DFT results

Formula & Space group & Functional & Average distance from Ti to its 14 nearest neighbors [Å] \\
\hline
Zr3TiPd2 & Amm2 & r2SCAN & 3.113 \\